Computed values

Y2ZrGa9 in P4/mmm
functional: r2SCAN meta-GGA
states at the Fermi level: 0.33 per eV per atom

CdSnGeAsP in P1
functional: r2SCAN meta-GGA
states at the Fermi level: 0.036 per eV per atom